{"formula": "rock-salt TaC", "sg": "Fm-3m", "case": "Nb substituting for Ta, 1 in 16", "xc": "GGA-PBEsol", "unit-cell parameter a [Å]": 4.444, "mean distance between the dopant and its 6 nearest neighbours [Å]": 2.232, "per-atom volume change ΔV/V0 [%]": 0.022}
{"formula": "rock-salt ZrN", "sg": "Fm-3m", "case": "(110) surface, 9.6 Å film", "xc": "DFT-LDA", "remark": "doubtful: it includes the strain energy of another functional's geometry", "surface energy σ [J m⁻²]": 3.06}
{"formula": "TaGaAs", "sg": "C2", "case": "(001) surface plane, film thickness 18.0 Å", "xc": "DFT-LDA", "vacuum work function [eV]": 4.31}
{"formula": "Li₅TiP₃", "sg": "P-1", "case": "neutral lithium interstitial (Liᵢ), supercell size: 36 atoms", "xc": "DFT-LDA", "remark": "doubtful: the moment doesn't fit the electron count, so bands are partly filled on this k-mesh", "total magnetization of the cell [μB]": 0.574, "maximum local spin moment [μB]": 0.099}
{"formula": "zinc-blende HfC", "sg": "F-43m", "expt.": "HfC (cubic, Fm-3m): density = 12.7 g/cm³", "xc": "GGA-PBEsol", "unit-cell parameter a [Å]": 4.994, "crystallographic density Dx [g/cm³]": 10.16, "average distance from each atom to its closest neighbor [Å]": 2.163, "closest atom–atom distance [Å]": 2.163}
{"formula": "LaY₂BiSe₄", "sg": "P4/mmm", "xc": "DFT-LDA", "volume [A^3/atom]": 25.2}
{"formula": "TaNbN", "sg": "P31m", "case": "neutral Ta vacancy, 27-atom cell, from the pure elements", "xc": "r²SCAN", "ΔEf [eV]": 2.70}
{"formula": "HfTiN", "sg": "Cmmm", "case": "(010) surface plane, film thickness 15.0 Å", "xc": "GGA-PBE", "remark": "doubtful: it includes the strain energy of another functional's geometry", "surface energy σ [J m⁻²]": 2.59}